| formula | method | remark | result |
|---|---|---|---|
| isolated Mo adatom at the A step of stepped Cu(111) (square microfacet) | transition-state theory on PBEsol with r²SCAN+rVV10's prefactor | the same calculation in r2SCAN+rVV10 missed its lab check on barriers; the adatom is metastable, as it's lower once it enters or rearranges the surface; only a scale, as the barrier is under 3 kT | intralayer hop rate per path on the terrace, 25 °C 1.5e+11 s⁻¹; intralayer hop rate per path on the terrace, 100 °C 2.3e+11 s⁻¹; intralayer hop rate per path on the terrace, 250 °C 3.6e+11 s⁻¹; intralayer hop rate per path on the terrace, 400 °C 4.5e+11 s⁻¹ |
| single Mo adatom at a close-packed step on vicinal Ir(100) | transition-state theory on RPBE with r²SCAN+rVV10's prefactor | the same calculation in r2SCAN+rVV10 missed its lab check on barriers | intralayer hop rate per path on the terrace, 25 °C 1.3e-09 s⁻¹; intralayer hop rate per path on the terrace, 100 °C 2.7e-05 s⁻¹; intralayer hop rate per path on the terrace, 250 °C 2.2 s⁻¹; intralayer hop rate per path on the terrace, 400 °C 1200 s⁻¹ |
| single Au adatom at a close-packed step on vicinal Mo(110) | transition-state theory on r²SCAN+rVV10 | this method missed its lab check on barriers; the slab's magnetism may be an artefact | intralayer hop rate per path on the terrace, 25 °C 1.3e+08 s⁻¹; intralayer hop rate per path on the terrace, 100 °C 7.6e+08 s⁻¹; intralayer hop rate per path on the terrace, 250 °C 5.5e+09 s⁻¹; intralayer hop rate per path on the terrace, 400 °C 1.6e+10 s⁻¹ |
| Rh/Ru(0001) (single adatom, B step, triangular microfacet) | transition-state theory on RPBE with PBEsol's prefactor | the same calculation in r2SCAN+rVV10 missed its lab check on barriers | intralayer hop rate per path on the terrace, 25 °C 140000 s⁻¹; intralayer hop rate per path on the terrace, 100 °C 4.3e+06 s⁻¹; intralayer hop rate per path on the terrace, 250 °C 2.1e+08 s⁻¹; intralayer hop rate per path on the terrace, 400 °C 1.9e+09 s⁻¹ |
| Cu/Pt(111) (single adatom, B step, triangular microfacet) | transition-state theory on RPBE with PBEsol's prefactor | the same calculation in r2SCAN+rVV10 missed its lab check on barriers; the program warned about an electronic state | intralayer hop rate per path on the terrace, 25 °C 6.3e+09 s⁻¹; intralayer hop rate per path on the terrace, 100 °C 2.1e+10 s⁻¹; intralayer hop rate per path on the terrace, 250 °C 8.2e+10 s⁻¹ |
| one adsorbed Rh atom at an A-type step (square microfacet) of Rh(111) with an alternating Rh–Si step edge | transition-state theory on PBEsol | the same calculation in r2SCAN+rVV10 missed its lab check on barriers; the adatom is metastable, as it's lower once it enters or rearranges the surface; the added element's arrangement is assumed | intralayer hop rate per path on the terrace, 25 °C 3.6e+09 s⁻¹; intralayer hop rate per path on the terrace, 100 °C 1.3e+10 s⁻¹; intralayer hop rate per path on the terrace, 250 °C 5.6e+10 s⁻¹ |
| a single Au adatom at a B step (with a triangular microfacet) of Au(111) | transition-state theory on RPBE with r²SCAN+rVV10's prefactor | the same calculation in r2SCAN+rVV10 missed its lab check on barriers; only a scale, as the barrier is under 3 kT | intralayer hop rate per path on the terrace, 250 °C 1.6e+11 s⁻¹; intralayer hop rate per path on the terrace, 400 °C 2.5e+11 s⁻¹ |